DFT results

Na2BiTiNb3O4F16 (space group P1, No. 1) by r2SCANh → calculated least direct gap 5.26 eV, density 3.78 g/cm³
SrLa2O4 (space group Pnma) by HSE06 hybrid DFT → calculated least direct gap 4.75 eV, calculated band gap with spin-orbit coupling 4.66 eV